DFT results

When N at a vacancy trap on the Mo sublattice of dimolybdenum carbide [Pbcn] (N next to 5 Mo, host C displaced off the lattice sites) is calculated with DFT (r2SCAN), the d<sub>min</sub>(N-Mo) is 2.06 Å, the off-centre distance of nitrogen from the closest ideal carbon site (vacated) is 0.05 Å and the off-centre distance of N from the nearest Mo vacancy site is 2.1 Å.